DFT results

HfTiN2 (P-6m2)
functional: PET-OMat-S (machine-learned potential)
lowest optical phonon at the zone centre (negative if imaginary): 156.2 cm⁻¹

ScInN2 (P4/mmm)
functional: PET-MAD-S 1.6 (machine-learned potential)
lowest optical phonon at the zone centre (negative if imaginary): 169.3 cm⁻¹

intermetallic Ir2PtNi (Pmmm)
functional: PET-OMat-S (machine-learned potential)
lowest optical phonon at the zone centre (negative if imaginary): 93.13 cm⁻¹

CdPbAs2 (P-4m2)
functional: PET-MAD-S 1.6 (machine-learned potential)
lowest optical phonon at the zone centre (negative if imaginary): 36.58 cm⁻¹

ordered Sn0.5Ge0.25Si0.25 (P3m1), at 4.5 gigapascals
functional: PET-OMat-S (machine-learned potential)
lowest optical phonon at the zone centre (negative if imaginary): 33.36 cm⁻¹

ordered Mg0.25Zn0.75S (P3m1), (0001) biaxial strain, ε = +2%
functional: MACE-MPA-0+D3(BJ) (machine-learned potential)
lowest optical phonon at the zone centre (negative if imaginary): 51.54 cm⁻¹

ordered In0.5Ga0.5S (R3m), at the lattice parameters of InGaSe2
functional: r2SCAN+rVV10
lowest optical phonon at the zone centre (negative if imaginary): 52.20 cm⁻¹

ordered Sn0.125Si0.875C (P3m1)
functional: PBE
lowest optical phonon at the zone centre (negative if imaginary): 78.12 cm⁻¹